First-principles data

VLi$_{2}$KO$_{4}$ (I$\bar{4}$2m) | HSE12+SOC | calculated smallest direct gap 6.040 eV
AlCd$_{2}$NaS$_{4}$ (I$\bar{4}$2m), at the lattice parameters of NaMg$_{2}$AlS$_{4}$ | DFT-LDA | calculated smallest direct gap 1.972 eV